DFT results

* a-In₂O₃, O atom (bonded to 4 In at 2.13 to 2.36 Å), defect-free, quenched sample 5: LAK on r²SCAN geometries (remark: such values missed their lab check; a learned potential made the glass) ¹⁷O C_Q 1.79 MHz